Compound & Symmetry & System & measured & Theory & Remark & Result \\
\hline
SnSiGe2O8 & P2/m & +1.12% shear strain between [001] and [010] & - & rigid-ion Morse (force field) & without LO-TO splitting & highest optical phonon frequency at Γ 957 cm-1 \\
CsCl-type RbBr & - & - & - & GGA-PBEsol & - & energy relative to the rock-salt phase 27.19 meV atom⁻¹ \\
MgZnO2 & Cm & - & Mg0.5Zn0.5O (alloy): band gap 4.5 eV (film, metastable solid solution) & GGA-PBE & doubtful: the cell isn't fully relaxed & calculated bandgap energy 1.71 eV \\
monoclinic Hf$_4$Se$_5$Te$_3$ & Cm, No. 8 & Cm order with 50% unlike pairs & - & PBE+D3(BJ) & - & calculated bandgap energy 0.00 eV \\
monoclinic ZrTi$_2$N$_3$ & C2/m, No. 12 & -2.4% biaxial strain in the (010) plane & - & LDA & - & density of states within about 0.4 eV of the Fermi energy 0.374 states/eV per atom \\
tetragonal VWO$_5$ & I4mm, No. 107 & - & - & GGA-PBEsol & - & atomic volume 16.5 Å^3/atom \\
ordered K$_{0.5}$Na$_{0.5}$Pt$_{2}$Se$_{1.5}$S$_{1.5}$ & Cm, No. 8 & (001)-plane biaxial strain: +1.6% & - & GGA-PBE & - & lattice constant a 12.91 angstrom; lattice parameter b 7.439 angstrom; unit-cell edge length c 7.543 angstrom; ρ$_{calc}$ 6.622 g cm⁻³; average nearest-neighbour interatomic distance 2.522 angstrom; shortest bond length from Na to its first coordination sphere 3.051 angstrom \\
cubic OsNi$_2$Si & Fm$\bar{3}$m, No. 225 & on the lattice of MnNi2Si & - & GGA-PBEsol & - & average nearest-neighbour interatomic distance 2.434 angstrom; average Os-site bond length (8 nearest neighbors) 2.434 angstrom \\
rhombohedral InAlO$_3$ & R3m, No. 160 & - & - & GGA-PBEsol & doubtful: it includes the strain energy of another functional's geometry & E$_{form}$ -2.32 eV atom⁻¹ \\
cubic Al$_4$PAs$_3$ & P$\bar{4}$3m, No. 215 & - & - & GGA-PBEsol & doubtful & ε(0) 11.3 \\
rhombohedral LiAsO$_2$ & R$\bar{3}$m, No. 166 & - & - & GGA-PBE & - & lowest optical-branch frequency at the BZ center (negative for an imaginary mode) -228.9 cm-1 \\
hcp Tc & - & +2.4% uniaxial strain along [1-100] & - & GGA-PBE & - & density of states within about 0.2 eV of the Fermi energy 1.088 states/eV per atom; average band velocity magnitude at E$_F$ 4.657 10⁵ m/s; applied uniaxial stress (σ > 0 for tension) 7.700 GPa \\
cubic Co$_3$Au & Pm$\bar{3}$m, No. 221 & - & - & AM05 & - & elastic constant C$_{12}$ 163.5 GPa; elastic constant C$_{44}$ 136.7 GPa; maximum atom-resolved spin moment 1.638 μB; ν (Hill average) 0.296; longitudinal acoustic velocity (polycrystalline average) 5.022 km/s; polycrystalline shear wave velocity 2.703 km/s \\
cubic ZnSO$_4$ & F$\bar{4}$3m, No. 216 & at 1.5 GPa & ZnSO4 (Pnma) at ambient pressure: density 3.8 g/cm³ & GGA-PBE & - & lattice constant a 7.808 angstrom; ρ$_{calc}$ 2.253 g cm⁻³; average nearest-neighbour interatomic distance 1.543 angstrom; shortest bond length from O to its first coordination sphere 1.470 angstrom; longest center-to-vertex distance in the O coordination polyhedron 1.470 angstrom; volume change -1.952 % \\
rhombohedral InAlSb$_2$ & R3m, No. 160 & +4.5% shear strain between [1-100] and [0001] & - & PBEsol+D3 & - & strain-induced change in total energy 4.282 meV atom⁻¹; shear stress τ 0.949 GPa \\
monoclinic Co$_2$AgPd & P2/m, No. 10 & +1% uniaxial strain along [001] & - & GGA-PBEsol & - & total magnetic moment per atom 0.94 μ_B/atom \\